crystal & space group & system & method & result \\
\hline
ordered Ta$_{0.2}$Nb$_{0.8}$Mo & P4/mmm, no. 123 & neutral Nb antisite on the Ta site (Nb$_{\mathrm{Ta}}$), 40-atom cell, from the pure elements & r2SCAN & formation energy 0.1 eV \\
La$_2$SeF$_2$Cl$_2$ & R$\bar{3}$m, no. 166 & 2D sheet, 1 layer & MS-PBEl & CBM depth below vacuum 3.7 eV \\